Computed values

At the HSE06 hybrid DFT level, a nitrogen substitutional on oxygen paired with a hydrogen interstitial in monoclinic HfO2 (space group P21/c) (charge -1, spin 1/2, on the O site with 3 Hf at a mean 2.08 Å, about C1 symmetry, nucleus: Hf with 7 O at 2.02 to 2.26 Å, 3.31 Å from the atom with the most spin) (remark: hardly checked against measurements for such a metal; this charge is never the stable one; the orbital term is left out, and may be large; the isotropic part lacks core polarization) shows a ¹⁷⁷Hf A-tensor eigenvalue of smallest magnitude of -3.20 MHz, an intermediate-magnitude principal value of the ¹⁷⁷Hf hyperfine tensor of -8.66 MHz and a largest-magnitude principal value of the ¹⁷⁷Hf hyperfine tensor of -10.2 MHz.